Simulation summary

crystal; space group; case; theory; remark; result
Y17MnZr6O36 (yttrium manganese zirconium oxide); P1; -; r²SCAN; -; calculated band gap 0.6 eV
Heusler Ru2MnGa; Fm-3m; -; r²SCAN; -; ΔHf -0.3 eV/atom
La3Cd intermetallic; Pm-3m; -; r²SCAN; -; magnetization M 0.0 μB/atom
Zn6GeSi2Se12; I-42m; neutral Vac_Se defect; r²SCAN; -; change in net magnetic moment per vacancy 0.00 μB
ScTaRu2 intermetallic; Fm-3m; (211) slab; r²SCAN; -; work function Φ 3.6 eV
Pr2GaTe; Cmcm; -; r²SCAN; "4f moments left out; the magnetic order is undecided"; magnetization M 0.1 μB/atom
Zn2TiO4 (zinc titanium oxide); Imma; P_i defect; r2SCAN, against HSE06's band edges; -; energy of the defect's acceptor level (E_VBM = 0) 2.95 eV
Pd5Se; C2/m; (21-1) surface; r²SCAN; -; γ_surf 0.8 J/m2
Sc3AgN (scandium silver nitride); I4/mcm; neutral Vac_N defect, N-rich chemical potentials; r²SCAN; -; ΔEf 4.5 eV
PtB; R-3m; interstitial H; r²SCAN; -; "binding energy for single-H insertion -0.28 eV; volume occupied by a single inserted H atom 5.2 Å3; H-induced change in net cell magnetic moment (one atom added) 0.00 μB"
LuScN2 (lutetium scandium nitride); R-3m; -; r²SCAN; -; magnetization M 0.0 μB/atom
Bi2WO6 (bismuth tungsten oxide); Aea2; -; HSE06, of the electrons alone, at long wavelengths; -; "linear birefringence 0.056; refractive index n 2.275"